HSE06 gives V_O near the SiO<sub>2</sub>/4H-SiC(11-20) interface (4.9 Å deep in the a-SiO<sub>2</sub> layer measured from interface 1, bonded to 2 Si) (remark: one site in one model; a metastable level; this method missed its lab check) a (+1/0) charge transition level above the VBM of 4H-SiC of 0.63 eV, a +1/0 defect level measured down from the conduction-band bottom of 4H-SiC of 2.50 eV, a trap energy E<sub>T</sub> − E<sub>V</sub> for the +1/0 transition, with respect to the a-SiO<sub>2</sub> valence band of 2.93 eV and a (+1/0) charge transition level below the CBM of amorphous SiO<sub>2</sub> of 4.54 eV.